Simulation summary

| Compound | System | Method | Remark | ΔE for N transfer (film → electrode) [eV] | Defect-induced Bader electron gain of the bottom electrode's own atoms | Bader electron transfer from the defect to the top electrode atoms | net Bader charge of the moved N [e] | Penetration of the moved N beyond the electrode's first metal layer [Å] |
|---|---|---|---|---|---|---|---|---|
| (0001)-oriented wurtzite AlN between short-circuited (110)-oriented RuAl electrodes | 8 cation planes thick, CsCl-type RuAl strained to fit the film, abrupt single-domain model, polarized from bottom to top, with one N moved from the film's outermost layer into the electrode at the top interface, one per 83 Å², neutral cell | r2SCAN+rVV10 | not checked against measurements; the electrode is strained by up to 6.2%; an electrode reconstructed | 2.86 | -0.11 | -0.33 | -1.63 | 2.04 |